A (110)-oriented slab of AgCuScY (~10 Å thick) was studied in PBEsol, where its work function equals 3.38 eV.

a (010)-oriented AgCaGe2 surface [P2_1/m, monoclinic] (4.2 Å thick film) was studied in r²SCAN+SOC, where its work function equals 4.11 eV.

a (10-11)-oriented Co3Ni2 surface [R-3m, rhombohedral] (8.5 Å thick film) was studied in GAM, where its work function equals 4.37 eV.

Within HSE06, a (110)-oriented Cu4Y3Zn2 surface [C2/m, monoclinic] (7.8 Å thick film) is found to have a work function of 3.46 eV.

A (100)-oriented slab of GeOSc (≈7-Å-thick layer with the outermost Sc substituted by Lu, indices in the ordered crystal's lattice basis) was studied in HSE06, where its work function equals 3.65 eV.

Within v2-sregTM, the (11-20) surface of Nb2CN [P-6m2] (4.5 Å film) is found to have a work function of 4.03 eV.

The (100) surface of HfCo2B2 [I4/mmm] (6.8 Å film) was studied in PBEsol, where its work function equals 4.67 eV.

Within HSE06, a (10-10)-oriented AuGe2In3Yb3 surface [P-62m, hexagonal] (18.9 Å thick film) is found to have a work function of 3.30 eV.

Within r2SCAN, a (10-10)-oriented La3Pt2RhSn3 surface [P-62m, hexagonal] (6.6 Å thick film) is found to have a work function of 2.72 eV.

Within PBEsol, a (110)-oriented HfNbSnTi surface [P4mm, tetragonal] (7.4 Å thick film) is found to have a work function of 4.40 eV.

A (100) film of Sc4TiAs5 (about 8 Å thick ({310} on the underlying cubic axes), with Lu for the outermost Sc) was studied in PBEsol, where its work function equals 3.99 eV.

a (11-20)-oriented C2CrTaV surface [R3m, rhombohedral] (5.9 Å thick film) was studied in HISS (remark: doubtful), where its work function equals 3.81 eV.

a (100)-oriented N4NbTa3 surface [Imm2, orthorhombic] (7.3 Å thick film) was studied in r2SCAN, where its work function equals 4.48 eV.

Within PBEsol, a (11-20)-oriented MgPd4Sc2Sn surface [R-3m, rhombohedral] (4.6 Å thick film) is found to have a work function of 3.80 eV.

Within HSE06, a (100)-oriented NiZr3 surface [Cmcm, orthorhombic] (8.0 Å thick film) is found to have a work function of 3.26 eV.

The (10-11) surface of Ti6Co7 [R-3m] (12.1 Å film) was studied in PBEsol, where its work function equals 4.00 eV.